HSE run on ZnTlAlSe3Te (P1), -1.5% biaxial strain in the (001) plane, other dimensions held finished: computed minimum direct band gap = 1.320 eV, strain energy = 3.326 meV/atom, mean in-plane stress σ_∥ (positive = tensile) = -1.321 GPa
rSCAN run on barium aluminum niobate (Fm-3m) finished: formation energy = -3.2 eV atom⁻¹
GGA-PBEsol run on Mg4GeSe5 (I4/m) finished: crystal density = 4.547 g/cm^3, average nearest-neighbor distance = 2.721 Å, cell parameter a = 8.664 Å, unit-cell edge length c = 5.494 Å, mean bond length at the Se site for 6-fold coordination = 2.743 Å
B3LYP run on Li2InGaSe4 (lithium indium gallium selenide) (I-4) finished: computed minimum direct band gap = 2.969 eV